Relaxed structures from a DFT study of Ru on Si's site at the perfect screw dislocation in Si (Fd-3m)

They can include metastable forms and reference structures, such as a clean host or a free molecule. Learned potentials proposed many of the starting structures, and made any amorphous part.

The defect in the dipole's cell (RuSi575, charge +2), relaxed in r2SCAN:
576
Lattice="20.3435 -18.8596 1.9249 19.8426 18.8596 -1.9245 0 0 15.3992" pbc="T T T"
Si 28.891 9.817 -0.958
Si 13.283 8.965 -0.692
Si 26.657 9.076 -0.734
Si 13.276 6.609 -0.625
Si 15.501 9.773 -0.555
Si 24.41 13.011 -0.579
Si 17.763 5.877 -0.463
Si 24.444 5.927 -0.53
Si 19.981 6.681 -0.45
Si 19.973 9.04 -0.497
Si 22.194 9.844 -0.538
Si 15.5 12.132 -0.525
Si 22.188 12.205 -0.488
Si 17.719 12.934 -0.449
Si 17.791 3.52 -0.318
Si 17.698 15.291 -0.316
Si 19.908 16.105 -0.297
Si 13.566 -0.451 0.049
Si 15.731 0.363 -0.026
Si 39.057 0.386 0.006
Si 19.848 18.459 -0.045
Si 5.593 0.443 0.078
Si 28.795 0.511 0.304
Si 24.649 -3.504 0.399
Si 13.5 -2.81 0.362
Si 5.484 2.789 0.359
Si 34.422 3.425 0.377
Si 26.868 -2.699 0.544
Ru 32.236 2.631 0.516
Si 11.314 -3.699 0.644
Si 7.715 3.513 0.61
Si 11.305 -6.018 0.719
Si 7.708 5.887 0.705
Si 29.147 -6.666 0.839
Si 30.017 6.673 0.849
Si 30.02 9.032 0.92
Si 9.053 -6.683 1.041
Si 9.926 9.018 0.97
Si 9.923 6.654 1.051
Si 31.362 -5.896 1.182
Si 27.766 6.005 1.177
Si 12.161 9.763 1.19
Si 25.546 9.85 1.238
Si 31.35 -3.52 1.274
Si 12.201 2.679 1.35
Si 27.754 3.687 1.276
Si 14.408 5.843 1.344
Si 25.543 12.216 1.298
Si 6.761 -2.661 1.375
Si 16.629 6.644 1.438
Si 23.326 6.706 1.405
Si 16.624 9.002 1.385
Si 23.319 9.066 1.37
Si 18.844 9.804 1.428
Si 14.374 12.929 1.381
Si 4.543 -3.484 1.497
Si 33.568 -2.757 1.509
Si 25.571 2.792 1.543
Si 14.422 3.485 1.494
Si 21.106 5.904 1.48
Si 18.836 12.162 1.47
Si 21.054 12.967 1.459
Si 10.282 -0.548 1.603
Si 18.919 2.736 1.638
Si 21.132 3.545 1.618
Si 21.027 15.324 1.602
Si 33.465 -0.387 1.792
Si 25.507 0.431 1.849
Si 23.342 -0.38 1.921
Si 2.193 0.418 1.903
Si 12.4 0.355 1.884
Si 18.988 0.384 1.908
Si 35.702 0.365 1.906
Si 16.78 -0.43 1.956
Si 6.674 -0.336 2.025
Si 19.154 -16.121 2.184
Si 21.364 -15.306 2.203
Si 21.28 -3.539 2.211
Si 16.83 -2.784 2.19
Si 35.632 2.708 2.242
Si 21.346 -12.949 2.337
Si 19.087 -6.701 2.342
Si 14.617 -3.587 2.292
Si 23.49 -2.724 2.26
Si 4.358 3.576 2.285
Si 16.867 -12.234 2.376
Si 23.564 -12.146 2.411
Si 16.868 -9.869 2.428
Si 23.566 -9.787 2.444
Si 19.091 -9.062 2.387
Si 14.63 -5.943 2.424
Si 21.305 -5.896 2.354
Si 14.639 -13.052 2.464
Si 25.793 -6.625 2.516
Si 10.151 -2.771 2.511
Si 31.127 3.466 2.538
Si 12.414 -9.09 2.623
Si 25.785 -8.981 2.582
Si 12.414 -6.741 2.631
Si 28.043 -3.493 2.586
Si 28.029 -5.86 2.706
Si 8.811 2.871 2.655
Si 31.154 5.841 2.691
Si 28.802 0.565 2.825
Si 8.707 0.565 2.93
Si 28.892 9.831 2.899
Si 7.933 -5.865 3.032
Si 11.057 5.851 3.042
Si 32.508 -6.745 3.103
Si 28.892 2.874 3.127
Si 26.661 9.076 3.145
Si 7.943 -3.495 3.152
Si 30.249 -2.768 3.224
Si 11.058 3.484 3.185
Si 13.281 6.634 3.23
Si 26.662 6.718 3.161
Si 13.277 8.997 3.162
Si 24.44 5.932 3.329
Si 15.501 9.785 3.292
Si 22.191 9.836 3.309
Si 15.493 12.145 3.318
Si 24.407 13 3.26
Si 34.702 -3.568 3.427
Si 17.756 5.868 3.384
Si 19.976 6.674 3.395
Si 19.97 9.033 3.35
Si 22.186 12.197 3.359
Si 17.714 12.94 3.401
Si 36.92 -2.781 3.546
Si 3.392 -2.717 3.477
Si 15.563 2.698 3.474
Si 17.78 3.51 3.527
Si 24.457 3.575 3.465
Si 17.69 15.298 3.535
Si 22.247 2.768 3.567
Si 19.901 16.108 3.557
Si 26.773 -0.342 3.723
Si 3.24 -0.375 3.82
Si 36.872 -0.427 3.78
Si 15.603 0.355 3.832
Si 22.292 0.415 3.836
Si 39.077 0.386 3.832
Si 19.83 18.46 3.828
Si 13.377 -0.457 3.931
Si 20.103 -0.401 3.86
Si 5.404 0.439 3.895
Si 32.499 0.366 3.855
Si 22.492 -16.091 4.103
Si 18.014 -15.344 4.132
Si 17.951 -3.568 4.128
Si 20.162 -2.755 4.109
Si 30.383 -0.546 4.139
Si 24.64 -3.485 4.245
Si 13.486 -2.802 4.21
Si 5.471 2.798 4.21
Si 34.514 3.484 4.241
Si 18.003 -12.988 4.279
Si 24.686 -12.928 4.338
Si 20.223 -12.181 4.269
Si 20.22 -9.821 4.312
Si 15.753 -6.727 4.335
Si 22.44 -6.656 4.302
Si 17.971 -5.926 4.262
Si 13.537 -12.248 4.431
Si 15.754 -9.087 4.368
Si 22.442 -9.017 4.355
Si 24.661 -5.849 4.399
Si 26.858 -2.667 4.367
Si 32.292 2.686 4.375
Si 26.908 -12.146 4.509
Si 13.535 -9.893 4.502
Si 26.911 -9.791 4.521
Si 11.254 -3.525 4.458
Si 7.655 3.687 4.496
Si 11.264 -5.899 4.555
Si 7.668 6.006 4.57
Si 29.149 -6.684 4.692
Si 30.016 6.649 4.688
Si 29.139 -9.042 4.768
Si 9.929 9.026 4.821
Si 30.018 9.015 4.762
Si 9.047 -6.665 4.9
Si 9.92 6.668 4.897
Si 31.4 -6.02 5.017
Si 27.801 5.885 5.041
Si 31.413 -3.701 5.089
Si 12.158 9.775 5.066
Si 25.53 9.874 5.087
Si 6.77 -2.693 5.195
Si 12.212 2.649 5.227
Si 27.796 3.512 5.159
Si 14.408 5.831 5.191
Si 16.624 9.001 5.23
Si 23.312 9.068 5.222
Si 25.529 12.229 5.152
Si 14.381 12.912 5.246
Si 4.549 -3.501 5.335
Si 14.431 3.468 5.348
Si 21.097 5.907 5.33
Si 16.629 6.639 5.287
Si 23.315 6.708 5.258
Si 18.847 9.802 5.276
Si 18.841 12.162 5.315
Si 21.061 12.97 5.306
Si 33.596 -2.809 5.37
Si 25.571 2.785 5.396
Si 21.038 15.329 5.446
Si 8.687 0.534 5.451
Si 18.907 2.737 5.485
Si 21.118 3.55 5.468
Si 33.664 -0.451 5.684
Si 6.569 -0.37 5.73
Si 18.967 0.383 5.734
Si 25.689 0.439 5.667
Si 16.777 -0.434 5.759
Si 23.465 -0.373 5.763
Si 2.193 0.416 5.802
Si 35.827 0.362 5.766
Si 12.297 0.325 5.878
Si 19.155 -16.122 6.021
Si 21.368 -15.314 6.046
Si 16.822 -2.786 6.03
Si 14.611 -3.593 6.136
Si 21.291 -3.528 6.065
Si 23.506 -2.717 6.119
Si 35.67 2.703 6.1
Si 4.354 3.576 6.139
Si 21.351 -12.956 6.183
Si 16.88 -12.214 6.227
Si 19.098 -9.051 6.238
Si 19.093 -6.692 6.196
Si 21.313 -5.887 6.206
Si 14.66 -13.019 6.322
Si 23.57 -12.154 6.26
Si 16.876 -9.854 6.279
Si 23.565 -9.796 6.292
Si 14.628 -5.95 6.264
Si 12.406 -9.091 6.444
Si 25.791 -9.013 6.425
Si 12.404 -6.733 6.432
Si 25.788 -6.65 6.36
Si 28.012 -3.5 6.406
Si 8.818 2.756 6.363
Si 31.119 3.485 6.435
Si 28.012 -5.867 6.548
Si 10.16 -2.881 6.503
Si 31.137 5.852 6.552
Si 30.363 -0.578 6.657
Si 28.89 9.815 6.743
Si 10.262 -0.575 6.781
Si 7.915 -5.86 6.891
Si 30.259 -2.885 6.931
Si 11.04 5.844 6.885
Si 32.503 -6.73 7.001
Si 7.912 -3.494 7.031
Si 11.026 3.477 7.007
Si 26.653 6.728 6.965
Si 13.283 8.963 7.006
Si 26.655 9.077 6.967
Si 28.917 2.759 7.094
Si 13.276 6.608 7.074
Si 15.502 9.768 7.143
Si 24.41 13.01 7.121
Si 17.763 5.878 7.237
Si 24.439 5.928 7.171
Si 19.973 9.04 7.204
Si 22.194 9.843 7.163
Si 15.503 12.126 7.172
Si 22.187 12.204 7.212
Si 17.72 12.93 7.25
Si 34.709 -3.595 7.293
Si 3.411 -2.719 7.319
Si 15.582 2.706 7.334
Si 24.449 3.571 7.314
Si 19.982 6.68 7.251
Si 36.918 -2.785 7.407
Si 22.238 2.768 7.409
Si 17.793 3.521 7.385
Si 17.701 15.286 7.382
Si 19.91 16.103 7.403
Si 32.398 0.321 7.557
Si 22.289 0.412 7.641
Si 13.566 -0.451 7.748
Si 3.37 -0.374 7.678
Si 20.082 -0.401 7.687
Si 26.669 -0.371 7.711
Si 36.873 -0.434 7.68
Si 15.732 0.363 7.674
Si 39.06 0.385 7.706
Si 19.85 18.457 7.655
Si 5.593 0.442 7.777
Si 22.486 -16.089 7.961
Si 18.036 -15.34 7.982
Si 17.942 -3.562 7.975
Si 20.154 -2.754 7.954
Si 28.789 0.533 7.988
Si 18.012 -12.984 8.126
Si 20.23 -12.179 8.116
Si 17.964 -5.921 8.111
Si 24.649 -3.501 8.098
Si 13.5 -2.81 8.061
Si 5.483 2.788 8.058
Si 34.527 3.471 8.085
Si 24.688 -12.927 8.197
Si 20.223 -9.821 8.161
Si 15.751 -9.082 8.219
Si 22.444 -9.019 8.203
Si 15.744 -6.723 8.187
Si 22.44 -6.66 8.152
Si 24.662 -5.861 8.247
Si 26.869 -2.695 8.241
Si 32.313 2.645 8.203
Si 13.527 -12.232 8.285
Si 13.523 -9.866 8.35
Si 11.314 -3.7 8.343
Si 7.714 3.512 8.309
Si 26.903 -12.127 8.407
Si 26.908 -9.777 8.398
Si 11.304 -6.019 8.418
Si 7.707 5.886 8.404
Si 29.145 -6.671 8.538
Si 30.018 6.671 8.545
Si 29.143 -9.034 8.619
Si 30.022 9.031 8.619
Si 9.052 -6.684 8.741
Si 9.924 9.015 8.669
Si 9.922 6.652 8.751
Si 31.361 -5.905 8.881
Si 27.767 6.005 8.875
Si 12.16 9.758 8.89
Si 25.547 9.849 8.941
Si 31.354 -3.532 8.974
Si 12.201 2.679 9.05
Si 27.759 3.687 8.967
Si 14.408 5.843 9.044
Si 25.543 12.216 8.999
Si 6.761 -2.661 9.074
Si 16.629 6.644 9.139
Si 23.327 6.705 9.11
Si 16.624 9.002 9.086
Si 23.319 9.065 9.072
Si 18.844 9.804 9.129
Si 14.38 12.905 9.086
Si 4.543 -3.484 9.197
Si 33.585 -2.809 9.219
Si 25.575 2.795 9.24
Si 14.422 3.485 9.194
Si 21.107 5.904 9.183
Si 18.837 12.162 9.171
Si 21.054 12.967 9.159
Si 10.281 -0.547 9.303
Si 18.921 2.738 9.343
Si 21.136 3.545 9.328
Si 21.027 15.323 9.302
Si 33.478 -0.466 9.5
Si 25.506 0.434 9.548
Si 23.341 -0.379 9.621
Si 2.195 0.417 9.603
Si 12.4 0.355 9.584
Si 18.988 0.385 9.609
Si 35.699 0.356 9.607
Si 16.781 -0.429 9.656
Si 6.674 -0.336 9.725
Si 19.159 -16.121 9.878
Si 21.368 -15.306 9.9
Si 21.281 -3.537 9.91
Si 16.83 -2.784 9.89
Si 21.347 -12.948 10.035
Si 19.089 -6.697 10.042
Si 14.617 -3.586 9.991
Si 23.491 -2.723 9.959
Si 35.665 2.701 9.957
Si 4.358 3.576 9.985
Si 16.881 -12.22 10.074
Si 23.565 -12.146 10.111
Si 16.875 -9.86 10.127
Si 23.566 -9.787 10.143
Si 19.096 -9.057 10.086
Si 14.63 -5.943 10.123
Si 21.307 -5.893 10.054
Si 14.659 -13.025 10.163
Si 25.793 -6.625 10.215
Si 10.151 -2.77 10.211
Si 31.162 3.483 10.249
Si 12.414 -9.09 10.322
Si 25.785 -8.981 10.281
Si 12.414 -6.74 10.33
Si 28.043 -3.495 10.282
Si 28.029 -5.862 10.404
Si 8.81 2.87 10.355
Si 31.158 5.848 10.393
Si 28.81 0.56 10.507
Si 8.707 0.565 10.631
Si 28.894 9.831 10.599
Si 7.932 -5.865 10.732
Si 11.057 5.85 10.742
Si 32.508 -6.752 10.803
Si 28.925 2.864 10.802
Si 26.666 9.072 10.846
Si 7.943 -3.495 10.852
Si 30.252 -2.775 10.919
Si 11.057 3.484 10.884
Si 13.281 6.633 10.93
Si 26.672 6.712 10.865
Si 13.276 8.995 10.863
Si 24.449 5.932 11.032
Si 15.501 9.781 10.997
Si 22.191 9.837 11.01
Si 15.494 12.139 11.027
Si 24.407 13.001 10.96
Si 34.713 -3.6 11.135
Si 17.756 5.869 11.085
Si 19.976 6.675 11.097
Si 19.97 9.034 11.051
Si 22.186 12.197 11.059
Si 17.714 12.939 11.102
Si 36.923 -2.79 11.245
Si 3.392 -2.717 11.177
Si 15.563 2.699 11.174
Si 17.779 3.511 11.229
Si 24.485 3.576 11.177
Si 17.691 15.297 11.238
Si 22.267 2.77 11.274
Si 19.902 16.108 11.258
Si 26.777 -0.339 11.417
Si 3.24 -0.375 11.52
Si 36.873 -0.437 11.482
Si 32.507 0.343 11.548
Si 15.603 0.356 11.533
Si 22.297 0.417 11.538
Si 39.078 0.382 11.532
Si 19.831 18.459 11.53
Si 13.377 -0.457 11.63
Si 20.106 -0.399 11.561
Si 5.404 0.439 11.595
Si 22.491 -16.092 11.802
Si 18.035 -15.345 11.836
Si 17.953 -3.566 11.828
Si 20.164 -2.753 11.809
Si 30.382 -0.555 11.829
Si 24.642 -3.484 11.943
Si 13.487 -2.802 11.91
Si 5.471 2.798 11.911
Si 34.54 3.493 11.943
Si 18.008 -12.986 11.98
Si 24.686 -12.929 12.038
Si 20.227 -12.18 11.97
Si 20.222 -9.819 12.012
Si 15.755 -6.723 12.035
Si 22.441 -6.654 12.002
Si 17.973 -5.923 11.962
Si 13.543 -12.24 12.134
Si 15.758 -9.082 12.068
Si 22.444 -9.016 12.055
Si 24.663 -5.848 12.099
Si 26.86 -2.666 12.063
Si 32.338 2.668 12.06
Si 26.908 -12.147 12.209
Si 13.539 -9.886 12.202
Si 26.91 -9.793 12.221
Si 11.254 -3.524 12.158
Si 7.655 3.687 12.196
Si 11.264 -5.898 12.254
Si 7.668 6.006 12.27
Si 29.147 -6.686 12.392
Si 30.028 6.657 12.384
Si 29.139 -9.044 12.467
Si 9.929 9.027 12.521
Si 30.023 9.021 12.463
Si 9.049 -6.665 12.6
Si 9.92 6.669 12.597
Si 31.399 -6.026 12.715
Si 27.82 5.882 12.745
Si 31.41 -3.708 12.787
Si 12.158 9.776 12.767
Si 25.532 9.873 12.786
Si 6.77 -2.693 12.895
Si 12.211 2.649 12.927
Si 27.882 3.507 12.877
Si 14.407 5.831 12.891
Si 16.624 9 12.934
Si 23.314 9.068 12.921
Si 25.53 12.228 12.851
Si 14.378 12.919 12.95
Si 4.549 -3.501 13.035
Si 14.43 3.468 13.048
Si 21.1 5.907 13.03
Si 16.629 6.639 12.989
Si 23.318 6.708 12.958
Si 18.846 9.804 12.977
Si 18.841 12.164 13.017
Si 21.06 12.971 13.007
Si 33.597 -2.825 13.063
Si 25.63 2.788 13.106
Si 21.038 15.33 13.147
Si 8.687 0.535 13.151
Si 18.911 2.738 13.185
Si 21.124 3.55 13.168
Si 33.661 -0.472 13.384
Si 6.569 -0.369 13.43
Si 18.969 0.384 13.434
Si 25.703 0.439 13.37
Si 16.779 -0.433 13.459
Si 23.474 -0.369 13.463
Si 2.193 0.416 13.503
Si 35.82 0.358 13.462
Si 12.296 0.325 13.578
Si 19.161 -16.127 13.727
Si 21.372 -15.315 13.749
Si 16.823 -2.784 13.73
Si 14.612 -3.591 13.836
Si 21.295 -3.525 13.765
Si 23.511 -2.714 13.819
Si 35.665 2.695 13.808
Si 4.355 3.576 13.841
Si 21.35 -12.957 13.885
Si 16.885 -12.211 13.928
Si 19.1 -9.05 13.938
Si 19.095 -6.69 13.895
Si 21.315 -5.885 13.906
Si 14.664 -13.01 14.024
Si 23.57 -12.154 13.961
Si 16.879 -9.851 13.98
Si 23.565 -9.796 13.993
Si 14.63 -5.947 13.964
Si 12.409 -9.085 14.144
Si 25.791 -9.013 14.125
Si 12.406 -6.728 14.132
Si 25.787 -6.651 14.059
Si 28.007 -3.502 14.104
Si 8.818 2.757 14.063
Si 31.212 3.498 14.147
Si 28.011 -5.868 14.247
Si 10.161 -2.88 14.203
Si 30.358 -0.59 14.345
Si 31.151 5.873 14.257
Si 10.262 -0.575 14.481
Si 7.916 -5.859 14.59
Si 30.254 -2.893 14.627
Si 11.04 5.845 14.584
Si 32.502 -6.729 14.702
Si 7.913 -3.494 14.731
Si 11.026 3.478 14.706
Si 26.659 6.726 14.663
Si 28.977 2.744 14.868
Si 34.702 -3.583 14.999
Si 3.411 -2.718 15.019
Si 15.581 2.706 15.032
Si 24.466 3.57 15.008
Si 36.915 -2.782 15.106
Si 22.25 2.768 15.104
Si 32.377 0.374 15.221
Si 22.293 0.412 15.339
Si 3.37 -0.374 15.378
Si 20.085 -0.4 15.386
Si 26.675 -0.376 15.413
Si 36.869 -0.432 15.379
Si 22.487 -16.089 15.664
Si 18.034 -15.343 15.687
Si 17.944 -3.561 15.675
Si 20.156 -2.753 15.654
Si 18.008 -12.988 15.83
Si 20.226 -12.182 15.817
Si 17.966 -5.919 15.811
Si 24.689 -12.926 15.897
Si 20.221 -9.824 15.861
Si 15.754 -9.078 15.919
Si 22.442 -9.02 15.903
Si 15.747 -6.72 15.887
Si 22.439 -6.662 15.852
Si 24.66 -5.863 15.947
Si 13.538 -12.219 15.989
Si 13.527 -9.857 16.049
Si 26.904 -12.126 16.107
Si 26.909 -9.775 16.098
Si 29.144 -9.03 16.319
